Crystal, Case, Theory, Remark, Core-level Hf 4f7/2 binding-energy shift (relative to the substrate's own line) [eV], Initial-state part of the Hf 4f7/2 shift (relative to the substrate's own line) [eV], Final-state (screening) part of the Hf 4f7/2 shift (relative to the substrate's own line) [eV]
"hydroxylated monoclinic HfO2(-111), with 2.3 terminal OH and 2.3 bridging OH per nm²", "surface Hf atom (bonded to 6 O, and to N of the adsorbate; 2.0 Å below the adsorbate-free surface's top heavy atom) beside intact adsorbed SiH2(NMe2)2, coverage 0.76 per nm²", r²SCAN ΔSCF on r²SCAN+rVV10 geometries, "its lab check passed, but had no case like this; a bond of the surface opens; less sure for a transition metal in a compound", 0.37, 0.37, 0.00